According to HSE06 on r²SCAN geometries, an O atom (bonded to 2 In and 1 Ga; 1.70 Å from the defect) at interstitial H (charge -1; as a hydroxyl; nearest metals Zn at 2.5 Å, Zn at 2.6 Å, In at 2.6 Å, In at 2.8 Å and Ga at 2.9 Å) in amorphous InGaZnO<sub>4</sub> (a-InGaZnO<sub>4</sub>) (remark: such values missed their lab check; a learned potential made the glass; metals trap two of the electrons, and in HSE06 such forms are almost never as stable as charge +1; includes a lasting rearrangement of the glass) has a ¹⁷O C_Q of 3.51 MHz. According to r2SCAN, an O atom (bonded to 3 In and 1 Ga; 2.96 Å from the defect) at an O vacancy (charge +2; the missing O was bonded to 3 In; nearest metals In at 2.3 Å, In at 2.5 Å, In at 2.6 Å, In at 2.6 Å and Ga at 3.5 Å) in amorphous In-Ga mixed oxide with a molar In-to-Ga ratio of 3:1 (remark: such values missed their lab check; a learned potential made the glass) has a ¹⁷O C_Q of -2.23 MHz and a quadrupolar asymmetry parameter η<sub>Q</sub> of 0.45. At the HSE06 on r²SCAN geometries level, an O atom (bonded to 4 In at 2.15 to 2.23 Å) in amorphous In2O3 (defect-free, quenched sample 4) (remark: such values missed their lab check; a learned potential made the glass) shows a ¹⁷O C_Q of -2.92 MHz. According to LAK on r²SCAN geometries, an O atom (bonded to 2 In and 1 Ga; 3.17 Å from the defect) at interstitial H (charge -1; as H on metal; nearest metals Ga at 1.7 Å, In at 2.3 Å, Ga at 2.5 Å, In at 2.8 Å and In at 3.1 Å) in amorphous In-Ga oxide (In:Ga = 1:5) (remark: such values missed their lab check; a learned potential made the glass; usually not the lowest form at this charge) has a ¹⁷O C_Q of 5.44 MHz. At the r2SCAN level, an O atom (bonded to 2 In and 2 Zn; 2.77 Å from the defect) at an O vacancy holding one H (charge -1; as H on metal; the missing O was bonded to 3 In and 1 Zn; nearest metals In at 1.7 Å, Zn at 2.1 Å, In at 2.5 Å, In at 2.6 Å and In at 3.4 Å) in amorphous oxide with a metal composition of In:Ga:Zn = 5:1:3 (remark: such values missed their lab check; a learned potential made the glass; it may ionize in a larger cell; metals trap two of the electrons, and in HSE06 such forms are almost never as stable as charge +1) shows a ¹⁷O C_Q of -3.55 MHz and a quadrupolar asymmetry parameter η<sub>Q</sub> of 0.72. At the HSE06 on r²SCAN geometries level, an O atom (bonded to 2 In and 2 Zn at 1.99 to 2.12 Å) in amorphous oxide with a metal composition of In:Ga:Zn = 1:1:2 (defect-free, quenched sample 6) (remark: such values missed their lab check; a learned potential made the glass) shows a ¹⁷O C_Q of -1.27 MHz. At the LAK on r²SCAN geometries level, an O atom (bonded to 3 In; to 4 In without the defect; 3.98 Å from the defect) at an O vacancy holding two H (charge 0; as two H on metals; the missing O was bonded to 1 In, 1 Ga and 2 Zn; nearest metals Zn at 1.9 Å, Ga at 1.9 Å, Zn at 2.2 Å, In at 2.8 Å and Ga at 3.4 Å) in amorphous oxide with a metal composition of In:Ga:Zn = 3:1:2 (remark: such values missed their lab check; a learned potential made the glass; the sign means little, as η is near 1) shows a ¹⁷O C_Q of -2.71 MHz. At the LAK on r²SCAN geometries level, an O atom (bonded to 2 In and 2 Zn; 3.52 Å from the defect) at interstitial H (charge -1; as H on metal; nearest metals Zn at 1.7 Å, Zn at 1.8 Å, In at 2.1 Å, Zn at 3.1 Å and Zn at 3.7 Å) in amorphous In-Zn oxide (In:Zn = 1:2) (remark: such values missed their lab check; a learned potential made the glass; usually not the lowest form at this charge) shows a ¹⁷O C_Q of -2.68 MHz.